Task: estimate the r²SCAN result for the Al$_\text{Y}$–Vac$_\text{O}$ pair in cubic yttria in Ia$\bar{3}$ (charge 0, C1 symmetry).
Answer: mean separation of the defect's aluminum atom from 3 neighbouring oxygen atoms 1.860 angstrom and total spin moment m$_{spin}$ 0 μ_B